Simulation summary

When Cs4TiSe4 (P-43m) is calculated with r²SCAN, the formation energy from the elements is -1.44 eV/atom. When Sr2OCl2 (Cmmm, #65) is calculated with SevenNet-0+D3(BJ) (machine-learned potential) (remark: without LO-TO splitting), the ω_max(Γ) is 402 cm^-1. We ran PBE on MnNBr (P-6m2, #187) (remark: not the ground state) and found that its net magnetic moment μ is 1.33 μB/atom. We ran PBEsol on AlGaNP (Pm, #6) (+2.25% shear strain between [010] and [100]) and found that its near-Fermi-level density of states (DOS, window half-width ≈ 0.2 eV) is 0.079 states/eV per atom, its E_strain is 1.218 meV/atom and its shear component of the stress tensor is 1.135 GPa. We ran PBE on Co5Pd3 (P-6m2) (+0.5% uniaxial strain along [0001]) and found that its lattice parameter along the a axis is 2.636 Å, its unit-cell parameter c is 16.96 Å, its D_calc is 9.987 g/cm^3, its mean nearest-neighbour distance is 2.529 Å, its smallest first-neighbour distance of cobalt is 2.462 Å and its longest Co bond length in the first coordination shell is 2.636 Å. When ScInNa2F6 (Fm-3m, #225) is calculated with PBEsol, the hole effective mass m_h* harmonically averaged over directions is 0.926 m_0. We ran RPBE on WTiO5 (Pm, #6) and found that its near-Fermi-level density of states (DOS, window half-width ≈ 0.2 eV) is 0.078 states/eV per atom. We ran PBEsol on Ni9PtFe2 (Cmmm, #65) and found that its net magnetic moment μ is 0.96 μB/atom.